With PBE0-D3(BJ)//ωB97X-D3(BJ), we obtain for gaseous GeHEt2 (name: diethylhydridogermanium) (remark: not checked against measurements) a vertical ionization potential of 7.42 eV, an adiabatic IP of 6.54 eV, an electron affinity (vertical) of 0.58 eV, an adiabatic electron affinity (EA_a) of 1.24 eV and a first VDE of the corresponding monoanion of 1.72 eV.